First-principles data

compound & symmetry & method & result \\
\hline
cubic Ca$_8$PtN$_4$ & F$\bar{4}$3m & DFT (r2SCAN) & Pt 5d PDOS per atom integrated over occupied states 9.6; Pt 5d-band center vs. VBM (occupied states) -2.79 eV; N 2p PDOS per atom integrated over occupied states 4.9; N 2p-band center vs. VBM (occupied states) -1.71 eV \\
monoclinic C$_{15}$H$_{13}$BrO$_3$S & P2$_1$ & r²SCAN+rVV10 & C 2p PDOS per atom integrated over occupied states 2.7; C 2p-band center vs. VBM (occupied states) -5.33 eV; H 1s PDOS per atom integrated over occupied states 0.7; H 1s-band center vs. VBM (occupied states) -5.99 eV; O 2p PDOS per atom integrated over occupied states 4.3; O 2p-band center vs. VBM (occupied states) -4.35 eV \\